Simulation summary

At the r2SCAN meta-GGA level, WNbC2 in R3m, #160 shows a volume of 10.9 Å³ per atom.
According to DFT (PBEsol), InGa2AlO6 in R-3, #148 (-0.75% biaxial strain parallel to (0001)) has a volume of 10.4 Å³ per atom.